Calculated properties

compound & space group & case & theory & ionisation energy [eV] \\
\hline
BeGeAsP & Cc & (010) slab & DFT-r2SCAN & 5.4 \\